First-principles data

formula & system & theory & remark & ε(+2/0) − E$_{VBM}$, a-In$_{2}$O$_{3}$ [eV] \\
\hline
near-interfacial O_i defect in an a-HfO$_{2}$/a-In$_{2}$O$_{3}$ stack & 6.9 Å into the amorphous In2O3 from interface 1, bonded to 2 O at charge +2, bonded to 4 In at charge -2 & HISS & one site in one model; its depth differs with its charge; the same calculation in HSE06 missed its lab check & 1.76 \\